Computed values

| compound | symmetry | method | result |
|---|---|---|---|
| CdBeSi₂N₄ | Pmn2₁, orthorhombic | r2SCAN+rVV10 | G 113 GPa; modulus of elasticity in tension 284 GPa |
| DyRhGa₅ | P4/mmm, tetragonal | DFT-r2SCAN | bulk elastic modulus 98 GPa |
| Ba₃Y₄O₉ | R32, rhombohedral | DFT-r2SCAN | heat of formation -3.46 eV/atom |
| Y₂GeI₂ | R3̄m, rhombohedral | r2SCAN+D4 | volumetric mass density 5.08 g/cm³; energy relative to competing phases -58 meV per atom |